DFT results

KCe2InBr8 (P2/m) was studied in r2SCAN+U shifted to the HSE06 gap, where its direct optical absorption onset E_onset at 1 μm⁻¹ equals 3.53 eV, its theoretical blueshift of the absorption onset from the bandgap equals 0.17 eV, its direct optical absorption onset E_onset at 10 μm⁻¹ equals 5.14 eV, its absorption coefficient at 589 nm from direct transitions equals 0.00 per μm and its ideal solar cell efficiency for a 0.5 μm thick absorber with direct absorption only equals 1.1 %.
Within r2SCAN shifted to the HSE06 gap, Rb2KF6 (#38) is found to have a direct optical absorption onset E_onset at 1 μm⁻¹ of 4.25 eV, a theoretical blueshift of the absorption onset from the bandgap of 0.02 eV, a direct optical absorption onset E_onset at 10 μm⁻¹ of 4.25 eV, an absorption coefficient at 589 nm from direct transitions of 0.00 per μm and an ideal solar cell efficiency for a 0.5 μm thick absorber with direct absorption only of 0.0 %.